When AlGeMn$_{6}$ (P4/mmm) is calculated with r2SCAN, the average volume of manganese atoms by Bader partitioning is 13.0 Å3, the average volume of aluminum atoms by Bader partitioning is 10.1 Å3 and the average volume of germanium atoms by Bader partitioning is 16.6 Å3.